Calculated properties

| Compound | Symmetry | Method | Remark | Result |
|---|---|---|---|---|
| (NH4)2NaFeF6 | #225 | hybrid DFT (HSE06) | - | calculated direct band gap 5.25 eV |
| CeHg3Se2F6 | #12 | hybrid DFT (HSE06) | - | calculated direct band gap 2.59 eV; calculated band gap including spin-orbit coupling 2.43 eV; calculated smallest direct gap including spin–orbit coupling (SOC) 2.49 eV |
| Cs3TbF6 | Fm-3m | hybrid DFT (HSE06) | 4f levels left out | calculated direct band gap 7.72 eV |
| Rb2AmTa2O7 | #139 | hybrid DFT (HSE06) | - | calculated direct band gap 0.20 eV |
| MnTa2O6 | P42/mnm | hybrid DFT (HSE06) | - | calculated direct band gap 3.22 eV; calculated band gap including spin-orbit coupling 3.21 eV |
| Fe2P5O15 | Pc | hybrid DFT (HSE06) | - | calculated direct band gap 3.08 eV |
| Ca2NiPtP2 | Pmc21 | hybrid DFT (HSE06) | - | calculated direct band gap 0.48 eV; calculated band gap including spin-orbit coupling 0.23 eV; calculated smallest direct gap including spin–orbit coupling (SOC) 0.40 eV |
| K2CdZn2O4 | #12 | hybrid DFT (HSE06) | - | calculated direct band gap 2.58 eV; calculated band gap including spin-orbit coupling 2.58 eV |
| Ba2WS5 | #107 | r²SCAN+rVV10 | - | calculated direct band gap 0.94 eV; calculated band gap including spin-orbit coupling 0.65 eV |
| La2NpPuN6 | #14 | hybrid DFT (HSE06) | - | calculated direct band gap 2.01 eV |
| Tl2MnF6 | Fm-3m | r²SCAN+U | - | calculated direct band gap 2.87 eV; calculated band gap including spin-orbit coupling 2.83 eV |
| Na3TmBi2S6 | #12 | hybrid DFT (HSE06) | 4f levels left out | calculated direct band gap 2.92 eV |
| LiAlI4 | I-4 | r²SCAN+rVV10 | - | calculated direct band gap 4.15 eV; calculated band gap including spin-orbit coupling 3.78 eV |
| Na2PbVCl8 | #10 | r²SCAN+U+rVV10 | - | calculated direct band gap 0.21 eV; calculated band gap including spin-orbit coupling 0.22 eV |
| K2Zr3OF12 | #166 | DFT (r2SCAN) | - | calculated direct band gap 6.34 eV |
| BaCoO3 | #5 | hybrid DFT (HSE06) | - | calculated direct band gap 2.22 eV |
| Cs3Np2OCl10 | #139 | hybrid DFT (HSE06) | - | calculated direct band gap 1.13 eV |
| K2TlUCl8 | #10 | hybrid DFT (HSE06) | - | calculated direct band gap 1.29 eV |
| AuAlSe2 | #84 | hybrid DFT (HSE06) | - | calculated direct band gap 3.92 eV; calculated band gap including spin-orbit coupling 3.31 eV; calculated smallest direct gap including spin–orbit coupling (SOC) 3.81 eV |
| Ca2NpMoO6 | #14 | hybrid DFT (HSE06) | - | calculated direct band gap 1.63 eV |
| Ba3FeUSe6 | #167 | hybrid DFT (HSE06) | - | calculated direct band gap 1.90 eV |
| C8H10N4NiO6 | P21/c | hybrid DFT (HSE06) | - | calculated direct band gap 5.07 eV |
| K2Na4Ge2O7 | #4 | DFT (r2SCAN) | - | calculated direct band gap 3.84 eV |
| Nb3O7Cl | #62 | hybrid DFT (HSE06) | - | calculated direct band gap 3.35 eV; calculated band gap including spin-orbit coupling 3.34 eV |
| PdGeTeS2 | #12 | hybrid DFT (HSE06) | - | calculated direct band gap 1.70 eV; calculated band gap including spin-orbit coupling 1.64 eV; calculated smallest direct gap including spin–orbit coupling (SOC) 1.64 eV |
| C22H30N12NiO8 | #2 | hybrid DFT (HSE06) | - | calculated direct band gap 4.15 eV |
| Na5CeSe4 | Immm | r²SCAN+rVV10 | - | calculated direct band gap 1.04 eV |
| Sr2CeRhO6 | #14 | hybrid DFT (HSE06) | - | calculated direct band gap 1.58 eV |
| GeNb3(PO4)6 | R3 | hybrid DFT (HSE06) | - | calculated direct band gap 0.65 eV |
| BaCuAs | #198 | r²SCAN+rVV10 | - | calculated direct band gap 1.19 eV |
| Li4NiWO6 | #5 | hybrid DFT (HSE06) | - | calculated direct band gap 3.99 eV; calculated band gap including spin-orbit coupling 3.87 eV |
| Sr3TiMo2O9 | #5 | r²SCAN+U | - | calculated direct band gap 1.17 eV |